DFT results

| Crystal | Case | Method | Remark | Shortest bond from adsorbate Hf to surface Ru [Å] | Shortest bond from adsorbate C to surface Ru [Å] | Largest change in Hf-C bond length on adsorption [Å] | Largest change in Hf-Cl bond length on adsorption [Å] | Largest change in C-C bond length on adsorption [Å] |
|---|---|---|---|---|---|---|---|---|
| HfCp2Cl2 adsorbed on bare Ru(0001) | non-dissociative adsorption, θ = 0.99 nm⁻² | r²SCAN+rVV10 | partly dissociated, with a bond stretched by over 18% | 2.58 | 2.16 | 2.510 | 0.170 | 0.097 |